BiSbTe3 (P2/m), Ge_Te defect, ordered alloy, 2n, first shell of 1 Sb plus 2 Bi averaging 3.04 Å by r2SCAN+rVV10 => Bader charge of the Ge atom in charge state 0 -0.05 e, Bader charge of the Ge atom in charge state -2 -0.16 e
clean GeO2(110) (rutile), top Ge atom (originally bonded to 5 O) carrying 4 hfac (the surface has 4 H on its O atoms), in-plane supercell area: 1.43 nm2 by r2SCAN+rVV10 (remark: a state may be metastable; crowded by its periodic images; sensitive to the slab's thickness) => atoms-in-molecules (AIM) Bader charge of Ge 2.63 e, total net charge on the ligands (Bader) -2.70 e, outward displacement of the Ge atom 5.11 Å, number of bonds anchoring the germanium atom to the surface that remain 0